First-principles data

Er4WN4 (space group P4/nmm) / DFT-r2SCAN / calculated density 11.78 g cm⁻³ / E_compound − E_competing phases 56 meV atom⁻¹ / total density of states (TDOS) at EF 0.13 per eV per atom
Na₄Mg₂Sn₆B₉N₉Se₁₆ (space group P-6m2, #187) / DFT-HSE06 / calculated lowest direct bandgap 1.29 eV
actinium indium oxide (AcInO₃) (space group Pnma, #62), neutral vacancy on the oxygen sublattice (V_O) / DFT-r2SCAN / vacancy-induced change in total magnetic moment 0.00 μ_B
Sc2NCl2 (space group R-3m) / r2SCAN+rVV10 / calculated density 3.41 g cm⁻³ / E_compound − E_competing phases -42 meV atom⁻¹ / cohesive energy Ec 5.51 eV atom⁻¹ / total density of states (TDOS) at EF 0.28 per eV per atom
PbGeWO₅ (space group C2/m, #12) / DFT-r2SCAN / net spin moment 0.00 μB/atom
intermetallic CaPt (space group Pnma, #62) / DFT-r2SCAN / modulus of rigidity (G) 29 GPa / Young's modulus of elasticity 76 GPa
ZnAl2SiN4 (space group I-42m) / DFT-HSE06 / calculated lowest direct bandgap 4.76 eV / calculated density 4.09 g cm⁻³
(010)-oriented KTl₃Cr₂V₂Cl₁₀F₂ surface (space group P1, #1) / DFT-r2SCAN / surface energy γ 0.16 J/m2
Na3ScIn2S6 (space group C2/m), (131) surface, against: water / DFT-r2SCAN / ionization potential (semilocal DFT) 5.71 eV / electron affinity Eea calculated with a semilocal XC functional 3.43 eV
La₄Ge₂N (space group I4/mmm, #139) / DFT-r2SCAN / E_f -1.03 eV atom⁻¹
ordered Fe₃Sn₀.₅Ge₀.₅ (space group P-6m2, #187) / DFT-r2SCAN / E_f 0.04 eV atom⁻¹
titanium carbide (Ti₃C) (space group P-3m1, #164), (10-16) slab / DFT-PBEsol / surface energy γ 2.11 J/m2
CaFeO4 (space group I41/amd) / DFT-r2SCAN / bulk modulus B 76 GPa
Sr2La5Th5O18I3 (space group Cmcm) / DFT-r2SCAN / mean specific surface energy of the Wulff polyhedron 0.40 J/m2 / largest {hkl} Wulff area fraction 66 % / equilibrium crystal shape (ECS) flatness 1.47 / elongation of the equilibrium morphology 1.93 / sphericity (Wulff construction) 0.77 / formation energy at a particle size of 5 nm -3.517 eV atom⁻¹
ScHf₂ZrC₂N₂ (space group R-3m, #166) / DFT-r2SCAN / calculated density 9.31 g cm⁻³ / E_compound − E_competing phases 8 meV atom⁻¹ / cohesive energy Ec 7.51 eV atom⁻¹ / total density of states (TDOS) at EF 0.12 per eV per atom
intermetallic Co₂WAl (space group Fm-3m, #225) / DFT-r2SCAN / average vacancy-set energy 1.45 eV
intermetallic Mn₂Pt₅Ga (space group Pbam, #55) / DFT-r2SCAN / E_f -0.66 eV atom⁻¹
B2AsP (space group I-42d) / QSGW with the vertex / fundamental gap from vertex-corrected quasiparticle self-consistent GW 2.12 eV / vertex-corrected QSGW direct band gap 2.29 eV
LaPd4Al (space group P4/mmm), (112) surface / DFT-r2SCAN / surface energy γ 1.41 J/m2
InSbO3 (space group Pnma) / G0W0 with spin-orbit coupling / calculated Eg 3.73 eV
scandium titanium oxide (Sc₂Ti₂O₇) (space group Fd-3m, #227) / DFT-HSE06 / calculated Eg 3.97 eV
gallium aluminum bismuth arsenide (Ga₈Al₇BiAs₁₆) (space group I-42m, #121), (101) slab / DFT-r2SCAN / surface energy γ 0.58 J/m2
ruthenium aluminum germanide (Ru₂AlGe₂) (space group I4/mmm, #139) / DFT-r2SCAN / net spin moment 0.20 μB/atom
intermetallic Na₃Pd₁₂Ag (space group Im-3m, #229) / DFT-r2SCAN / modulus of rigidity (G) 36 GPa / Young's modulus of elasticity 99 GPa
α-MoO₃ / r2SCAN+U / modulus of rigidity (G) 39 GPa / Young's modulus of elasticity 90 GPa
SrLaO2(O2) (space group Cm) / DFT-HSE06 / calculated Eg 1.76 eV
GeOsS (space group P2₁2₁2₁, #19) / DFT-HSE06 / calculated Eg 1.61 eV
LiBe2BO4 (space group I-42m), neutral O vacancy, O-rich / DFT-HSE06 / E_f 7.33 eV
NaSiSe₂ (space group P-1, #2) / r2SCAN+rVV10 / modulus of rigidity (G) 14 GPa / Young's modulus of elasticity 34 GPa
intermetallic Fe₅Ni₄ (space group I4/mmm, #139) / DFT-r2SCAN / largest site-resolved magnetic moment 3.00 μ_B / μ0M 1.95 T / absolute value of the spin polarization at EF 32 % / energy change from FM to the most stable non-FM ordering 103 meV per magnetic atom
Sc₂Zr₅GeSe₁₄ (space group P-1, #2) / Slack's formula on r2SCAN's elastic constants / κL (Slack, 300 K) 1.9 W/(m·K)
La2NiHfO6 (space group P21/c), (010) surface, against: Si / r2SCAN+U+rVV10 (remark: about 1.2 eV less on a face of like energy) / ionization potential (semilocal DFT) 5.95 eV / electron affinity Eea calculated with a semilocal XC functional 1.62 eV